With LAK with a full core hole on r2SCAN geometries, we obtain for an O atom (neighbours Zn at 1.96 Å (which has 5 O), Zn at 1.98 Å (5 O), Ga at 2.00 Å (4 O), Zn at 2.02 Å (4 O)) in amorphous Ga-Zn oxide (Ga:Zn = 2:1) (defect-free, quenched sample 2, 1 eV broadening, energy scale calibrated to ZnO's measured peak) (remark: not checked against measurements; a learned potential made the glass) a peak cross-section of the O K-edge absorption (1st of 3 peaks) of 0.87 Mb, a peak cross-section of the O K-edge absorption (2nd of 3 peaks) of 0.83 Mb and a peak cross-section of the O K-edge absorption (3rd of 3 peaks) of 0.39 Mb.

With LAK with a full core hole on r2SCAN geometries, we obtain for an O atom (neighbours Ga at 1.88 Å (which has 4 O), In at 2.04 Å (4 O), In at 2.07 Å (5 O); 2.35 Å from the defect) at an O vacancy (charge +2; the missing O was bonded to 2 In and 1 Ga; nearest metals In at 2.1 Å, In at 2.5 Å, Ga at 2.6 Å, Ga at 3.2 Å and Zn at 3.6 Å) in a-InGaZnO4 at a low density of 5.53 g/cm³ (1 eV broadening, energies calibrated against the measured ZnO peak) (remark: not checked against measurements; a learned potential made the glass; includes a lasting rearrangement of the glass) a peak cross-section of the O K-edge absorption (1st of 5 peaks) of 0.94 Mb, a peak cross-section of the O K-edge absorption (2nd of 5 peaks) of 1.05 Mb, a peak cross-section of the O K-edge absorption (3rd of 5 peaks) of 0.62 Mb, a peak cross-section of the O K-edge absorption (4th of 5 peaks) of 0.51 Mb and a peak cross-section of the O K-edge absorption (5th of 5 peaks) of 0.43 Mb.

With r2SCAN with a full core hole, we obtain for an O atom (neighbours Ga at 1.82 Å (which has 4 O), Zn at 1.93 Å (4 O), In at 2.04 Å (5 O)) in amorphous indium gallium zinc oxide with an atomic ratio of In:Ga:Zn = 1:1:2 (melt-quench model no. 5, without defects, 1 eV smearing, energy calibration from the experimental ZnO peak position) (remark: not checked against measurements; a learned potential made the glass) a peak cross-section of the O K-edge absorption (1st of 3 peaks) of 0.83 Mb, a peak cross-section of the O K-edge absorption (2nd of 3 peaks) of 0.82 Mb and a peak cross-section of the O K-edge absorption (3rd of 3 peaks) of 0.80 Mb.

With LAK with a full core hole on r2SCAN geometries, we obtain for an O atom (neighbours Ga at 1.87 Å (which has 4 O), In at 2.11 Å (5 O), In at 2.19 Å (6 O); 2.53 Å from the defect) at an O vacancy (charge +2; the missing O was bonded to 3 Ga; nearest metals Ga at 1.9 Å, Ga at 2.2 Å, Ga at 2.6 Å, In at 2.8 Å and Ga at 3.1 Å) in amorphous In-Ga oxide (In:Ga = 1:2) (1 eV broadening, energy scale calibrated to ZnO's measured peak) (remark: not checked against measurements; a learned potential made the glass; includes a lasting rearrangement of the glass) a peak cross-section of the O K-edge absorption (1st of 4 peaks) of 0.91 Mb, a peak cross-section of the O K-edge absorption (2nd of 4 peaks) of 0.85 Mb, a peak cross-section of the O K-edge absorption (3rd of 4 peaks) of 1.03 Mb and a peak cross-section of the O K-edge absorption (4th of 4 peaks) of 0.30 Mb.

Calculations on an O atom (neighbours In at 2.07 Å (which has 6 O), In at 2.09 Å (6 O), In at 2.13 Å (6 O)) in amorphous indium-gallium oxide (2:1 In:Ga) (melt-quench model no. 7, without defects, 1 eV smearing, energy calibration from the experimental ZnO peak position) with LAK with a full core hole on r2SCAN geometries (remark: not checked against measurements; a learned potential made the glass) yield a peak cross-section of the O K-edge absorption (1st of 2 peaks) of 0.84 Mb and a peak cross-section of the O K-edge absorption (2nd of 2 peaks) of 0.49 Mb.

Calculations on an O atom (neighbours Zn at 1.95 Å (which has 4 O), In at 2.14 Å (6 O), In at 2.15 Å (5 O), In at 2.47 Å (6 O)) in amorphous In-Zn oxide (In:Zn = 5:1) (defect-free, quenched sample 1, 1 eV broadening, energy scale calibrated to ZnO's measured peak) with LAK with a full core hole on r2SCAN geometries (remark: not checked against measurements; a learned potential made the glass) yield a peak cross-section of the O K-edge absorption (1st of 3 peaks) of 1.01 Mb, a peak cross-section of the O K-edge absorption (2nd of 3 peaks) of 0.62 Mb and a peak cross-section of the O K-edge absorption (3rd of 3 peaks) of 0.44 Mb.

Calculations on the mean spectrum of 8 random O atoms in amorphous indium-zinc oxide (1:3 In:Zn) (melt-quench model no. 7, without defects, 1 eV smearing, energy calibration from the experimental ZnO peak position) with r2SCAN with half a core hole (remark: not checked against measurements; a learned potential made the glass) yield a peak cross-section of the O K-edge absorption (the only peak) of 1.04 Mb.

Calculations on an O atom (neighbours Ga at 1.82 Å (which has 4 O), Ga at 1.97 Å (4 O), In at 2.10 Å (5 O); 2.28 Å from the defect) at an O vacancy (charge +2; the missing O was bonded to 1 In and 2 Ga; nearest metals Ga at 2.2 Å, In at 2.3 Å, Ga at 2.7 Å, Ga at 2.9 Å and Ga at 3.3 Å) in amorphous indium-gallium oxide (1:5 In:Ga) (1 eV broadening, energies calibrated against the measured ZnO peak) with LAK with a full core hole on r2SCAN geometries (remark: not checked against measurements; a learned potential made the glass) yield a peak cross-section of the O K-edge absorption (1st of 3 peaks) of 0.26 Mb, a peak cross-section of the O K-edge absorption (2nd of 3 peaks) of 1.08 Mb and a peak cross-section of the O K-edge absorption (3rd of 3 peaks) of 0.79 Mb.

Calculations on an O atom (neighbours Ga at 1.81 Å (which has 4 O), Zn at 1.90 Å (4 O), Zn at 1.95 Å (5 O)) in amorphous gallium-zinc oxide (1:2 Ga:Zn) (melt-quench model no. 2, without defects, 1 eV smearing, energy calibration from the experimental ZnO peak position) with r2SCAN with half a core hole (remark: not checked against measurements; a learned potential made the glass) yield a peak cross-section of the O K-edge absorption (1st of 2 peaks) of 1.14 Mb and a peak cross-section of the O K-edge absorption (2nd of 2 peaks) of 1.14 Mb.

With r2SCAN with half a core hole, we obtain for an O atom (neighbours Ga at 1.80 Å (which has 5 O), In at 2.04 Å (6 O), Zn at 2.13 Å (6 O)) in amorphous indium gallium zinc oxide with an atomic ratio of In:Ga:Zn = 2:3:1 (melt-quench model no. 1, without defects, 1 eV smearing, energy calibration from the experimental ZnO peak position) (remark: not checked against measurements; a learned potential made the glass) a peak cross-section of the O K-edge absorption (1st of 4 peaks) of 1.02 Mb, a peak cross-section of the O K-edge absorption (2nd of 4 peaks) of 0.98 Mb, a peak cross-section of the O K-edge absorption (3rd of 4 peaks) of 0.93 Mb and a peak cross-section of the O K-edge absorption (4th of 4 peaks) of 0.48 Mb.

With r2SCAN with a full core hole, we obtain for an O atom (neighbours Ga at 1.85 Å (which has 4 O), Ga at 1.86 Å (4 O), Ga at 2.04 Å (5 O)) in amorphous gallium-zinc oxide (5:1 Ga:Zn) (melt-quench model no. 7, without defects, 1 eV smearing, energy calibration from the experimental ZnO peak position) (remark: not checked against measurements; a learned potential made the glass) a peak cross-section of the O K-edge absorption (1st of 3 peaks) of 1.25 Mb, a peak cross-section of the O K-edge absorption (2nd of 3 peaks) of 0.93 Mb and a peak cross-section of the O K-edge absorption (3rd of 3 peaks) of 0.47 Mb.

With LAK with a full core hole on r2SCAN geometries, we obtain for an O atom (neighbours In at 2.11 Å (which has 6 O), In at 2.14 Å (5 O), In at 2.15 Å (6 O), In at 2.58 Å (7 O)) in amorphous indium-gallium oxide (3:1 In:Ga) (melt-quench model no. 7, without defects, 1 eV smearing, energy calibration from the experimental ZnO peak position) (remark: not checked against measurements; a learned potential made the glass) a peak cross-section of the O K-edge absorption (1st of 3 peaks) of 0.95 Mb, a peak cross-section of the O K-edge absorption (2nd of 3 peaks) of 0.78 Mb and a peak cross-section of the O K-edge absorption (3rd of 3 peaks) of 0.34 Mb.